{"formula": "K2CdSn4", "sg": "Imm2, orthorhombic", "xc": "r²SCAN+rVV10", "frequency of the lowest Γ-point optical mode [cm-1]": 33, "highest Γ-point phonon frequency including LO–TO splitting [cm-1]": 180}
{"formula": "rubidium iodate", "sg": "R3m, rhombohedral", "xc": "r²SCAN+rVV10", "frequency of the lowest Γ-point optical mode [cm-1]": 88, "highest Γ-point phonon frequency including LO–TO splitting [cm-1]": 804, "average frequency of the IR-active modes [cm-1]": 113}
{"formula": "Ga4Al6Sn", "sg": "I4/mmm, tetragonal", "xc": "r²SCAN", "frequency of the lowest Γ-point optical mode [cm-1]": -47, "highest Γ-point phonon frequency without LO–TO splitting [cm-1]": 330}
{"formula": "K2NiF4-type rubidium tetrafluorozincate", "sg": "I4/mmm, tetragonal", "xc": "r²SCAN+rVV10", "frequency of the lowest Γ-point optical mode [cm-1]": 81, "highest Γ-point phonon frequency including LO–TO splitting [cm-1]": 433}
{"formula": "Rb7NbAs4", "sg": "Pmn21", "xc": "r²SCAN+rVV10", "frequency of the lowest Γ-point optical mode [cm-1]": 31, "highest phonon frequency [cm-1]": 274}
{"formula": "K2NbO3F", "sg": "I4mm, tetragonal", "xc": "r²SCAN+rVV10", "frequency of the lowest Γ-point optical mode [cm-1]": 86, "highest Γ-point phonon frequency including LO–TO splitting [cm-1]": 851}
{"formula": "Y3Ni2Ru4Sn5", "sg": "Immm, orthorhombic", "xc": "r²SCAN", "frequency of the lowest Γ-point optical mode [cm-1]": -26, "highest Γ-point phonon frequency without LO–TO splitting [cm-1]": 263}
{"formula": "Ti2Be", "sg": "I4/mcm, tetragonal", "xc": "r²SCAN", "frequency of the lowest Γ-point optical mode [cm-1]": 207, "highest Γ-point phonon frequency without LO–TO splitting [cm-1]": 793}
{"formula": "defect chalcopyrite cadmium gallium telluride", "xc": "r²SCAN+rVV10", "frequency of the lowest Γ-point optical mode [cm-1]": 52, "highest Γ-point phonon frequency including LO–TO splitting [cm-1]": 225}
{"formula": "InTeBr", "sg": "P21/c, monoclinic", "xc": "r²SCAN+rVV10", "frequency of the lowest Γ-point optical mode [cm-1]": 29, "highest Γ-point phonon frequency including LO–TO splitting [cm-1]": 224, "smallest principal static dielectric constant": 5.77}
{"formula": "CsHgScS3", "sg": "Cmcm", "xc": "r²SCAN+rVV10", "frequency of the lowest Γ-point optical mode [cm-1]": 33, "highest Γ-point phonon frequency including LO–TO splitting [cm-1]": 344}
{"formula": "Ba4P2O", "sg": "I4mm, tetragonal", "xc": "r²SCAN+rVV10", "frequency of the lowest Γ-point optical mode [cm-1]": 20, "highest Γ-point phonon frequency including LO–TO splitting [cm-1]": 323, "average frequency of the IR-active modes [cm-1]": 25}